- amorphous HfO2 with 6.7 F per nm², surface Hf atom (bonded to 5 O and F, and to F of the adsorbate; 3.1 Å below the adsorbate-free surface's top heavy atom) beside intact adsorbed BF3, coverage 0.84 per nm²: r²SCAN on r²SCAN+rVV10 geometries (remark: one small patch, and a learned potential made the glass; the surface is metastable, as it has a lower form) Bader charge of Hf (ground state) 2.69 e, Bader charge of Hf (with the core hole, counting its charge) 2.83 e